DFT results

In substituting for Al (site 2 of 3) in RuCo2Ni3Al6 in P2/m (4.17% In) was studied in HSE06, where its density of states within about 0.4 eV of the Fermi level equals 0.256 states/eV per atom, its spin polarisation near the Fermi level equals 0.89 %, its net spin moment of the cell equals 9.82 μB and its largest spin moment on one atom equals 1.423 μB.